First-principles data

diffusion of Re atoms along the Σ5 (210) symmetric tilt grain boundary ([001] tilt axis) in bcc Mo; r2SCAN (remark: this method missed its lab check); energy of the substitutional Re above the most stable state of Re there 0.00 eV; energy of the Re interstitial or interstitialcy above the most stable state of Re there 1.84 eV